DFT results

orthorhombic Cd$_2$HgSe$_2$Te (Imm2), arsenic replacing tellurium (AsTe), 1-in-5 replacement
functional: BEEF-vdW
remark: doubtful: it includes the strain energy of another functional's geometry
substitution energy: 1.28 eV

cubic Cr$_6$GaAs (Pm$\bar{3}$), silicon replacing gallium (SiGa), 1-in-4 replacement
functional: LAK
remark: doubtful: it includes the strain energy of another functional's geometry
substitution energy: -1.14 eV